Calculated properties

| crystal | case | theory | remark | activation energy from the adsorbed state [eV] | ΔE$_{TS}$ with reactants at infinite separation as reference [eV] | reverse barrier height with respect to the products in their adsorbed state [eV] | ΔE‡_overall, largest rise from any state to a subsequent one, desorption step included [eV] |
|---|---|---|---|---|---|---|---|
| β-Si$_3$N$_4$(0001) terminated with 6.0 NH$_2$ and 6.0 NH groups per nm² | reaction N-H* + Cu(dmap)2 → N-Cu(dmap)* + Hdmap (first ligand exchange; dmap = 1-dimethylamino-2-propoxo), 1.50 nm² surface cell | HSE06-D3(BJ)//r²SCAN+rVV10 with a ωB97M-V cluster correction | r2SCAN+rVV10 missed its lab check on barriers | 0.98 | 0.00 | 0.14 | 1.55 |